Simulation summary

Calculations on Pd2PtC2 (C2) with LAK yield an electronic DOS in a window of about ±0.2 eV centered on the Fermi energy of 0.417 states/eV per atom.